crystal & symmetry & system & experiment & functional & result \\
\hline
ordered Ge0.75Si0.25 & P-6m2, No. 187 & ε_[0001] = +1.5%, uniaxial & - & r²SCAN & lattice constant a 3.950 Å; lattice constant c 13.17 Å; density 4.590 g/cm³; mean distance to the nearest neighbour 2.423 Å; shortest distance from Si to its first shell of neighbours 2.416 Å; longest distance from Si to its first shell of neighbours 2.419 Å \\
scandium aluminate (ScAlO3) & R3c, No. 161 & ε_[0001] = -3.6%, uniaxial & unstrained ScAlO3 (perovskite, Pnma): density 4.28 g/cm³ & PBEsol & lattice constant a 5.103 Å; lattice constant c 12.67 Å; density 4.182 g/cm³; mean distance to the nearest neighbour 1.907 Å; shortest distance from Sc to its first shell of neighbours 2.055 Å; longest distance from Sc to its first shell of neighbours 2.214 Å \\
Zn2GaAl3O8 & R-3m, No. 166 & - & - & PBEsol & lattice constant a 5.750 Å; lattice constant c 14.24 Å; density 5.000 g/cm³; mean distance to the nearest neighbour 1.930 Å \\
Ba3FeV2O9 & P63/mmc, No. 194 & - & - & PBE+U & lattice constant a 5.812 Å; lattice constant c 13.96 Å \\
TlInP2 & R3m & +1% biaxial strain in the (11-20) plane & - & PBE & lattice constant a 4.294 Å; lattice constant c 21.11 Å; density 5.679 g/cm³; mean distance to the nearest neighbour 2.610 Å; shortest distance from P to its first shell of neighbours 2.599 Å; longest distance from P to its first shell of neighbours 2.665 Å \\
TiMo2NbS8 & P3m1 & -1% uniaxial strain along [1-100] & - & PBE+D3(BJ) & lattice constant a 3.199 Å; lattice constant c 23.83 Å; density 4.602 g/cm³; mean distance to the nearest neighbour 2.412 Å; shortest distance from Ti to its first shell of neighbours 2.394 Å; longest distance from Ti to its first shell of neighbours 2.407 Å \\
tungsten triselenide (WSe3) & P4/mbm, No. 127 & biaxial ε∥ = -0.75%, (001) plane & - & PBE+D3(BJ) & lattice constant a 11.72 Å; lattice constant c 3.863 Å; density 5.270 g/cm³; mean distance to the nearest neighbour 2.310 Å; shortest distance from Se to its first shell of neighbours 2.267 Å; longest distance from Se to its first shell of neighbours 2.437 Å \\
Sc2InGa3N6 & Pm, No. 6 & biaxial ε∥ = -1%, (001) plane & - & PBEsol & lattice constant a 5.311 Å; lattice constant b 3.082 Å; lattice constant c 7.627 Å; density 6.623 g/cm³; mean distance to the nearest neighbour 2.128 Å; shortest distance from Ga to its first shell of neighbours 2.068 Å \\
ordered GaP0.2As0.8 & R3m, No. 160 & biaxial ε∥ = +0.5%, (0001) plane & - & PBEsol & lattice constant a 3.991 Å; lattice constant c 48.51 Å; density 5.056 g/cm³; mean distance to the nearest neighbour 2.426 Å; shortest distance from P to its first shell of neighbours 2.359 Å; longest distance from P to its first shell of neighbours 2.416 Å \\
Cu3Al3N2F6 & P-4m2, No. 115 & - & - & PBE & lattice constant a 3.950 Å; lattice constant c 9.743 Å; density 4.519 g/cm³; mean distance to the nearest neighbour 1.962 Å; shortest distance from Cu to its first shell of neighbours 2.122 Å; longest distance from Cu to its first shell of neighbours 2.179 Å \\
SrPbAsI & Pmm2, No. 25 & under 2 GPa & - & PBEsol & lattice constant a 4.176 Å; lattice constant b 4.890 Å; lattice constant c 8.005 Å; density 5.045 g/cm³; mean distance to the nearest neighbour 2.875 Å; shortest distance from I to its first shell of neighbours 3.126 Å \\
rock-salt MgSe & Fm-3m & +1.2% biaxial strain in the (111) plane & unstrained MgSe (rock salt, Fm-3m): density 4.21 g/cm³; unstrained MgSe (rock-salt, Fm-3m): a = 5.45 Å (298 K) & PBEsol & lattice constant a 5.478 Å; density 4.173 g/cm³; mean distance to the nearest neighbour 2.739 Å; shortest distance from Se to its first shell of neighbours 2.739 Å; longest distance from Se to its first shell of neighbours 2.739 Å; strain normal to the (111) plane -0.715 % \\